Calculated properties

S_Si defect in the topmost plane of the Si-terminated (111) surface of CoSi2 | rev-vdW-DF2 | z(S) − z(top atoms of clean surface) 0.09 angstrom | deviation of the sulfur atom from the regular lattice position 0.09 angstrom | shortest d(S–Co) 2.24 angstrom | atoms-in-molecules (AIM) charge of sulfur -0.52 e | greatest distance moved by a host atom 0.08 angstrom
atomic S on the Al-terminated θ-CuAl2(001) surface, 1.4 S atoms/nm², most stable site | rev-vdW-DF2 | z(S) − z(top atoms of clean surface) 1.64 angstrom | shortest d(S–Al) 2.31 angstrom | atoms-in-molecules (AIM) charge of sulfur -1.51 e